First-principles data

HSE06 ΔSCF on r2SCAN+rVV10 geometries predicts that an Al atom (in CH3AlCl; bonded to C and Cl, and to 3 O of the surface) of the adsorbed product of the step O-H* + AlMe2Cl → O-AlMeCl* + CH4 on hydroxylated α-Al2O3(0001) termination with 15.3 μ-OH/nm² (coverage 0.73 per nm²) (remark: its lab check passed, but had no case like this; its calibration, in a metal, may not carry over; the product may have lower forms) has a binding energy E_b of the aluminum 2p3/2 level with respect to the vacuum level of the surface without adsorbates (calibrated to one measured line) of 77.73 eV.

r2SCAN ΔSCF on r2SCAN+rVV10 geometries predicts that a surface Al atom (bonded to 6 Ni and 4 Al, and to I of the adsorbate; 0.1 Å below the adsorbate-free surface's top heavy atom) beside reacted HI (split into I (on Al and Ni) and H (on Ni)) on clean NiAl(110) (coverage 1.08 per nm²) (remark: its lab check passed, but had no case like this; its calibration, in a metal, may not carry over; other products may be lower) has an Al 2p3/2 binding energy (referenced to the Fermi level, calibrated to one measured line) of 73.01 eV.

PBEsol ΔSCF on r2SCAN+rVV10 geometries gives a surface Al atom (bonded to 6 Ru and 3 Al, and to 2 C and Ru of the adsorbate; 0.1 Å below the adsorbate-free surface's top heavy atom) beside intact adsorbed tricarbonyl(1,3-cyclohexadiene)ruthenium on clean RuAl(110) (coverage 1.00 per nm²) (remark: its lab check passed, but had no case like this; its calibration, in a metal, may not carry over) an Al 2p3/2 binding energy (referenced to the Fermi level, calibrated to one measured line) of 72.41 eV.

PBEsol ΔSCF on r2SCAN+rVV10 geometries gives an Al atom (in C2H6Al; bonded to 2 C, and to 2 N of the surface) of reacted AlMe3 (split into C2H6Al (on Al and N) and CH3 (on Al)) on bare AlN(10-10) (coverage 1.08 per nm²) (remark: its lab check passed, but had no case like this; its calibration, in a metal, may not carry over; other products may be lower) a binding energy E_b of the aluminum 2p3/2 level with respect to the vacuum level of the surface without adsorbates (calibrated to one measured line) of 78.46 eV.